{"compound": "amorphous SiO₂ surface with 4.1 OH groups per nm²", "system": "band of the O-H stretch of OH bonded to Si (2 modes per cell) at the reacting site before the step O-H* + SiHCl3 → O-SiHCl2* + HCl, simulation cell of 1.5 nm²", "method": "PBEsol", "remark": "one small patch, and a learned potential made the glass", "average length of the stretching bonds [Å]": 0.970}
{"compound": "rhodium cluster containing 6 atoms, supported on copper(100)", "system": "lowest-energy isomer identified, without surface reaction", "method": "PBEsol", "remark": "the same calculation in r2SCAN+rVV10 missed its lab check; a larger cell may hold a lower, longer shape", "fragmentation energy into adsorbed clusters of 4 and 2 atoms [eV]": 1.72}